DFT results

Calculations on an O atom (bonded to 3 In; 3.88 Å from the defect) at an O vacancy (charge +2; the missing O was bonded to 3 In; nearest metals In at 2.5 Å, In at 2.9 Å, In at 3.2 Å, In at 3.6 Å and In at 3.8 Å) in amorphous In₂O₃ with LAK on r2SCAN geometries (remark: such values missed their lab check; a learned potential made the glass; includes a lasting rearrangement of the glass) yield a NQCC C_Q for ¹⁷O of 3.62 MHz.
With LAK on r2SCAN geometries, we obtain for an In atom (neighbours O at 2.04, 2.17, 2.28, 2.45 and 2.47 Å; nearest metal Zn at 2.80 Å; 2.12 Å from the defect) with the most spin in its sphere at an O vacancy holding one H (charge 0; as H on metal; the missing O was bonded to 1 In and 2 Zn; nearest metals Zn at 1.3 Å, Zn at 2.1 Å, In at 2.1 Å, Ga at 3.1 Å and Zn at 3.7 Å) in amorphous InGaZnO₄ with a low mass density of 5.53 g cm⁻³ (remark: not checked against measurements; a learned potential made the glass; it may ionize in a larger cell; the isotropic part lacks core polarization; this form is never the stable one in HSE06) an isotropic ¹¹⁵In HFCC of 4105 MHz, a ¹¹⁵In A-tensor principal value (smallest by absolute value) of 4032 MHz, a principal hyperfine parameter Aii of ¹¹⁵In (second largest in magnitude) of 4039 MHz and a strongest principal hyperfine coupling to the indium-115 nucleus of 4245 MHz.
With RPBE//rev-vdW-DF2, we obtain for the reaction Ru(chd)* + O* → Ru(cyclo[CH2CHCHCHCHCH])* + OH* on Ru(0001) (chd: 1,3-cyclohexadiene) an activation energy relative to the separately adsorbed reactants of 1.40 eV.
With r2SCAN+rVV10, we obtain for the reaction O(surface) + F2(g) → 2 F(surface) + 1/2 O2(g) on α-cristobalite SiO₂(101) precovered with 4.9 F/nm², with 0.6 O/nm² each then replaced by 2 F (1.63 nm² cell) (remark: not checked against measurements) an avg. reaction energy, zero to current coverage of -3.97 eV.
With r2SCAN+rVV10, we obtain for the reaction Si-O + HF → Si-F + H-O of one molecule with one Si-O bond in a-Hf₂Si₂O₅N₂ (at one 1.59 Å bond picked as typical, with the attacked Si bonded to 2 O and 2 N, and the leaving O to 1 Si and 1 Hf at an angle of 171° to the bond, with the molecule beside it, before it reacts) (remark: a learned potential made the glass; other bonds change too) a Bader charge on the attacked Si atom of 3.18 e, a net Bader charge on the departing O of -1.51 e, a Bader charge q of the F from the incoming molecule of -0.81 e and a Bader charge of the transferred hydrogen of 0.78 e.
Calculations on the gas-phase dissociative electron attachment e⁻ + ZnH(SH) → ZnH⁻ + SH with r2SCAN-D4//ωB97X-D3(BJ) (remark: not checked against measurements) yield a thermodynamic threshold energy at 0 K of 2.86 eV.
With r²SCAN, we obtain for an O atom (bonded to 1 In and 2 Ga at 1.84 to 2.11 Å) in amorphous indium gallium oxide with an atomic In:Ga ratio of 1:1 (defect-free, quenched sample 4) (remark: such values missed their lab check; a learned potential made the glass) a NQCC C_Q for ¹⁷O of 6.74 MHz and a ηQ of 0.28.
With HISS + one-dimensional multiphonon theory with HSE06 coupling, we obtain for a fluorine interstitial (Fᵢ) in monoclinic HfO₂ (net spin 1 μB at charge 0 and 0 μB at charge -1, in a metastable form at charge -1) (remark: the host also self-traps holes; from an extrapolated curve; such values missed their lab check badly, and real capture can be far faster) a direct nonradiative multiphonon hole capture cross section at room temperature, initial charge state -1 of 3.6e-15 cm².
With ωB97M-V with measured sublimation enthalpies and rev-vdW-DF2's formation energy of the solid, we obtain for the reaction Ti(CH3)2Cp2(g) + 4 SiHCl3(g) + 4 H2(g) → TiSi2(s) + 2 SiCl4(g) + 6 C2H4(g) + 4 HCl(g) (remark: this method missed its lab check) a ΔrH(298 K) of 3.54 eV.
With ωB97X-D3(BJ), we obtain for gaseous InMe2(OMe)⁻ (doublet, anion of: methoxodimethylindium) a shortest center-to-ligand In-C distance of 2.211 angstrom, a largest In–C separation between centre and ligand of 2.223 angstrom, a distance between In and O of 2.104 angstrom, a C–In–C angle of 113 °, a smallest carbon–indium–oxygen angle of 102 ° and a maximum C-In-O angle of 104 °.
Calculations on N_Cl in free-standing monolayer β-ZrNCl with rev-vdW-DF2 (remark: such values missed their lab check) yield an ε(0/2-) − Ev of 1.42 eV, an Ec − ε(0/2-) of 0.49 eV and an ε(0/-2) vs. vacuum of -5.46 eV.
Calculations on V_O in amorphous Ga-Zn-O (Ga:Zn = 2:1 at. ratio) (168-atom sample no. 7) with HSE06 (relaxed in HSE06) + transition-state theory with r2SCAN prefactors (remark: a learned potential made the glass; not checked against measurements; corrected for the glass's own relaxation) yield a defect diffusivity at 100 °C in charge state +2, as log10(D in cm²/s) of -25.0, a defect diffusivity at 200 °C in charge state +2, as log10(D in cm²/s) of -20.0, a defect diffusivity at 300 °C in charge state +2, as log10(D in cm²/s) of -16.7 and a defect diffusivity at 400 °C in charge state +2, as log10(D in cm²/s) of -14.5.
With ωB97M-V//ωB97X-D3(BJ), we obtain for F⁺ elimination from MoSF₃⁺ in vacuum to yield MoSF₂ (remark: not checked against measurements) an E_diss at 0 K of 13.33 eV.
With r²SCAN, we obtain for a nitrogen vacancy (VN) in rocksalt ZrN (remark: not checked against measurements) an Ω_rel of 0.3 Å3, a formation energy sensitivity to equibiaxial tensile strain in the (001) plane, ∂E_form/∂ε of -7 meV/% and a formation energy change per unit tensile strain under [100] uniaxial stress of -3 meV/%.
With rev-vdW-DF2//r2SCAN+rVV10, we obtain for the reaction MoCl5 → MoCl4* + Cl* at a full inhibitor layer of pyrrole (bound by pyrrole → C4H4N* + ½ H2; 4.6 per nm²) on clean Mo(110) (1.54 nm² cell) (remark: not checked against measurements; the inhibitors move aside, over an unknown barrier; the top may be a constrained point on the way into the layer) a saddle-point energy relative to the isolated reactants of -0.40 eV.
Calculations on the gas-phase dissociative electron attachment e⁻ + Sn(OMe)2 → Sn(OMe) + OCH3⁻ with r2SCAN-D4//ωB97X-D3(BJ) (remark: not checked against measurements) yield a thermodynamic threshold energy at 0 K of 1.98 eV.